| crystal | symmetry | case | functional | remark | result |
|---|---|---|---|---|---|
| ReMo<sub>3</sub>O<sub>12</sub> | Im-3m | - | PET-OMat-S (machine-learned potential) | - | volume 13.9 Å³ per atom |
| Li<sub>2</sub>PbGeS<sub>3</sub>Se | Cc | - | PET-OMat-S (machine-learned potential) | - | formation energy -0.80 eV per atom |
| TiZr<sub>2</sub>S<sub>5</sub>Se | Cm | - | r2SCAN+D3(BJ) | - | hole mass (harmonic mean over directions) 0.692 m_e |
| CsY<sub>2</sub>Br<sub>7</sub> | Cmmm | - | r2SCAN meta-GGA | doubtful | hole mass (harmonic mean over directions) 0.945 m_e |
| Sc<sub>3</sub>Co<sub>2</sub>Al<sub>4</sub> | P-6 | spins alternating (0001) planes | PBEsol+SOC | - | density of states within about 0.2 eV of the Fermi level 0.672 states/eV per atom; largest spin moment on one atom 0.513 μB; largest orbital moment on one atom, in size 0.017 μB |
| Ga<sub>7</sub>P<sub>2</sub>N<sub>4</sub>Sb | R3m | - | HSE06 hybrid DFT | - | density of states within about 0.4 eV of the Fermi level 0.098 states/eV per atom |
| BaAl2TiO6 | R-3 | on the lattice of BaAl2HfO6 | HSE06 hybrid DFT | - | onset of strong absorption (10 per μm) 4.961 eV; reflectance at 589 nm 8.820 %; refractive index at 589 nm 1.845; extinction coefficient at 589 nm 0.000; refractive index at 193 nm 1.930; extinction coefficient at 193 nm 0.418 |
| Mn<sub>5</sub>Mo<sub>2</sub> | I4/mmm | - | r2SCAN+rVV10 | doubtful | density of states within about 0.2 eV of the Fermi level 0.913 states/eV per atom; spin polarisation near the Fermi level -26.79 %; largest spin moment on one atom 3.802 μB |